Computed values

Within r2SCAN+rVV10, a free-standing (0001) film of 6 cation layers cut from α (corundum, R-3c) Ga2O3 (indexed on a 5.0 × 5.0 × 13.4 Å cell, with 2 H2O taken up on each face per 22 Å² cell) (remark: not checked against measurements) is found to have an energy relative to the bulk β (C2/m) phase and free H2O at 0 K of -75.7 meV per cation and an energy of the crystal that it was cut from relative to the bulk β (C2/m) phase of -1.3 meV per cation.